First-principles data

According to GGA-PBEsol, Na2PtH6 (sodium platinum hydride) (Fm-3m, no. 225) (+3% biaxial strain in the (001) plane, other dimensions held) (remark: without LO-TO splitting) has a maximum zone-center phonon frequency (no LO-TO splitting) of 2108 cm⁻¹.